First-principles data

According to hybrid DFT (HSE06), MgVO3 (Cmcm) (+0.8% biaxial strain in the (100) plane) has a calculated band gap of 4.02 eV.
According to r2SCAN-L, ZnCdTe₂ (P4̄m2) (under uniaxial strain of -3% in the [110] direction) has an effective mass of electrons of 0.10 m_e.
According to hybrid DFT (HSE06), Ni₅Au₂Sb (I4/mmm) (remark: doubtful: it relaxed to a cell whose proportions differ from the given one's by over 8%) has a volume per atom of 13.2 Å^3/atom.
According to vdW-DF2, Ge₂Te₂Se (Cmc2₁) has a near-Fermi-level density of states (DOS, window half-width ≈ 0.2 eV) of 0.463 states/eV per atom.
According to r2SCAN+SOC, ZrIr7 (Fm-3m) has a near-Fermi-level density of states (DOS, window half-width ≈ 0.2 eV) of 0.724 states/eV per atom.
At the rev-vdW-DF2 level, Pt3SeS3Te2 (P3m1) (P3m1 order with 67% unlike pairs) shows a near-Fermi-level density of states (DOS, window half-width ≈ 0.4 eV) of 0.309 states/eV per atom and a ΔE relative to the P3m1 ordered structure (33% unlike pairs) of -8.588 meV per atom.
According to BLYP, BaScRhO6 (P312) has a magnetic moment of 0.22 μB/atom.
According to AK13, NaGaCr₂O₈ (C2/m) (remark: doubtful) has a hole effective mass (harmonic mean over directions) of 2.662 m_e.
At the hybrid DFT (HSE06) level, Cd₄SnSe₅ (I4̄) shows a volume per atom of 30.7 Å^3/atom.
At the DD-RSH-CAM level, Si₂H₄O₂SSe (Pc) shows a calculated band gap of 5.67 eV.
At the HSEsol level, Sc₂Ni₂O₇ (Fd3̄m) (remark: doubtful: the k-points may have missed a band edge, or a crossing of bands) shows a calculated band gap of 1.80 eV.
According to DFT (PBEsol), In₂B₄PSb₅ (P3m1) ((0001) in-plane biaxial strain of +1.5%) has a calculated band gap of 0.00 eV.
According to hybrid DFT (HSE06), Cr₄MoN₃ (P6₃/mmc) has a magnetic moment of 0.06 μB/atom.
According to EAM (force field), TiTa₇ (P4/mmm) (under uniaxial strain of -1% in the [001] direction) has a strain-induced change in total energy of 0.673 meV per atom and a σ_uniaxial (tensile > 0) of -1.173 GPa.
According to DFT (PBEsol), NaAlSe₂ (I4̄2d) has a calculated min. direct gap of 2.534 eV.
According to PET-OMat-S+D3(BJ) (machine-learned potential), SnGe2SSe5 (Cm) (+2.4% biaxial strain in the (001) plane) (remark: doubtful: it relaxed to a cell whose proportions differ from the given one's by over 8%) has a volume per atom of 23.0 Å^3/atom.
At the r2SCAN+D4 level, CB₄Cl₆O (R3m) (at a pressure of 1.5 GPa) shows a calculated min. direct gap of 4.462 eV.
According to MS2, InSeBr (P3m1) has a calculated band gap of 2.15 eV.
According to WC, Cu₂SiSe₃ (Cmc2₁) (remark: doubtful: it includes the strain energy of another functional's geometry) has a formation energy of -0.17 eV atom⁻¹.
According to MACE-MPA-0+D3(BJ) (machine-learned potential), trigonal Se (P3121) (+4.5% uniaxial strain along [11-20], other dimensions held) has a strain-induced change in total energy of 4.231 meV per atom and a σ_uniaxial (tensile > 0) of 0.983 GPa.
According to PET-OMat-S (machine-learned potential), BaCuZn₂ (Cmcm) has a volume per atom of 23.3 Å^3/atom.
According to WC, MoRh8 (I4/mmm) (remark: doubtful: it includes the strain energy of another functional's geometry) has a formation energy of -0.13 eV atom⁻¹.
At the DFT (r2SCAN) level, Mg₇Sn (Fm3̄m) ((001) in-plane biaxial strain of +2%) shows a volume per atom of 22.9 Å^3/atom.
According to BEEF-vdW, Ca₂MgRh₂ (Immm) has a volume per atom of 22.2 Å^3/atom.